r2SCAN+rVV10 on rescaled rev-vdW-DF2 geometries gives In-substituted IrSi(011) (Si-terminated, one Si → In, site depth 2.7 Å) (axes b < a < c) (remark: the same calculation in rev-vdW-DF2 missed its lab check on pure metals) a substitution energy (In taken from gaseous InH3 minus 3/2 H2, Si returned to solid Si) of -0.15 eV.
rev-vdW-DF2 predicts that platinum replacing one silicon atom 2.8 Å beneath the C54-phase TiSi<sub>2</sub>(131) surface terminated by silicon and titanium (axes a < b < c) (remark: this method missed its lab check on pure metals) has a substitution energy (Pt taken from solid Pt, Si returned to solid Si) of 0.27 eV and a segregation energy (from the like site 4.6 Å deep, negative if this site is favored) of -0.48 eV.